Simulation summary

α-NbPt3(1 0 0) surface, film thickness 6.8 Å by PBEsol → specific surface energy 2.08 J/m²